DFT results

[r2SCAN ΔSCF on r2SCAN+rVV10 geometries] hydroxylated m-HfO2(-111) slab with 2.3 singly coordinated and 2.3 bridge-bonded OH groups per nm² of surface, C atom (in C2H7HfO3; bonded to 3 H and O; one of 2 alike) of the adsorbed product of the step O-Hf(OMe)3* + H2O → O-Hf(OH)(OMe)2* + MeOH (earlier: Hf(OMe)4 monomer binds at O-H and loses OMe as MeOH), adsorbed at a surface density of 0.76 × 10¹⁴ per cm² (remark: not checked against measurements; the product may have lower forms): C 1s binding energy shift relative to C bonded to 3 H and O in gas-phase Hf(OMe)4 = -0.72 eV, initial-state part of the C 1s shift (relative to C bonded to 3 H and O in gaseous Hf(OMe)4) = 0.52 eV, final-state (screening) part of the C 1s shift (relative to C bonded to 3 H and O in gaseous Hf(OMe)4) = -1.24 eV